Computed values

Al4P3As (I-42m) was studied in GFN1-xTB (tight binding), where its bulk modulus B equals 69 GPa.
tetragonal LiYSi2O6 (P4/mmm, No. 123) (at 4 GPa) was studied in PBEsol, where its bulk modulus B equals 257 GPa.
Within optB88-vdW, tetragonal GaAlBi2 (P-4m2, No. 115) (on the lattice of GaAlSb2) is found to have a bulk modulus B of 58 GPa.
YSc4GaN6 (Cmmm) was studied in PET-MAD-S 1.6 (machine-learned potential), where its bulk modulus B equals 185 GPa.